Calculated properties

compound  case  functional  remark  result
α-cristobalite SiO2(101) surface with a single-silanol density of 4.9 nm⁻²  reaction O-Ni(iPr-amd)* + H2O + H2O → O-Ni(OH)* + HiPr-amd + H2O (co-reactant's ligand exchange; following O-H* + Ni(iPr-amd)2 → O-Ni(iPr-amd)* + HiPr-amd; the grafted Ni is bonded to one O and one OH of the surface; iPr-amd = N,N'-diisopropylacetamidinato), in-plane supercell area 1.63 nm²  RPBE//r2SCAN+rVV10  r2SCAN+rVV10 missed its lab check on barriers; a higher saddle may lie on the way; a spin crossing wasn't calculated; the reference surface isn't in its lowest form; the reference surface relaxed to a lower form  activation barrier relative to the adsorbed state 0.53 eV; ETS relative to separated reactants -0.40 eV; reverse barrier from the adsorbed products 0.38 eV; overall barrier height, largest energy difference between any state and a later, higher one, counting desorption 0.71 eV
amorphous Si3N4 with 4.3 NH2 and 4.3 NH per nm²  etch step (*N)SiF3 + HF(g) → *NH + SiF4(g) (HF breaking the last Si-N back bond, with a neighbouring group of the surface as the proton's relay; once the site has reacted with 2 HF), at the Si that starts bonded to F at 1.57, F at 1.58, F at 1.59 and N at 1.68 Å, whose 1.68 Å bond breaks, 1.16 nm² cell  HSE06-D3(BJ)//r2SCAN+rVV10  r2SCAN+rVV10 missed its lab check on barriers; a higher saddle may lie on the way; its edge-sharing tetrahedra may be unusually reactive; one patch of a glass that a learned potential made; one site of one small amorphous model; the reference surface relaxed to a lower form; the surface is metastable, as it has a lower form  activation barrier relative to the adsorbed reactants 0.57 eV; TS energy relative to isolated reactants -0.19 eV; reverse energy barrier ΔE‡ relative to an intermediate 0.87 eV; overall activation barrier including desorption (largest uphill energy difference from any state to a later one) 0.57 eV
fluorinated α-Al2O3(0001), with 10.2 F per nm²  ligand transfer F* + CCl4 → Cl* + CFCl3, which hands Cl to a top Al atom (originally bonded to 2 O and 2 F), 1.37 nm² cell  RPBE//r2SCAN+rVV10  r2SCAN+rVV10 missed its lab check on barriers; the starting site has a lower form  activation barrier relative to the adsorbed state 0.67 eV; transition state energy with respect to the separated reactants 1.08 eV; reverse barrier from the adsorbed products 0.70 eV; maximum energy climb along the path through desorption, from any state to a later one 1.08 eV
Si(111) covered by 1 ML Cl (one per top Si atom)  etch step (*Si)3SiCl + H2O(g) + H2O(g) → (*Si)3Si(OH) + HCl(g) + H2O(g) (H2O replacing Cl, with a second H2O as the proton's relay), 1.15 nm² slab cell  ωB97M-V//r2SCAN+rVV10  r2SCAN+rVV10 missed its lab check on barriers  activation barrier relative to the adsorbed state 0.99 eV; transition state energy with respect to the separated reactants 0.54 eV; reverse barrier from the adsorbed products 1.00 eV
germanium (100)-(2×1) surface, dimer dangling bonds each saturated by one H  reaction Ge-H* + AlMe2(OiPr) → Ge-Me* + AlHMe(OiPr) (ligand's swap with surface hydrogen), in-plane supercell area 1.28 nm²  ωB97M-V//r2SCAN+rVV10  not checked against measurements  activation barrier relative to the adsorbed state 1.35 eV; ETS relative to separated reactants 0.67 eV; reverse barrier from the adsorbed products 1.15 eV; overall barrier height, largest energy difference between any state and a later, higher one, counting desorption 1.35 eV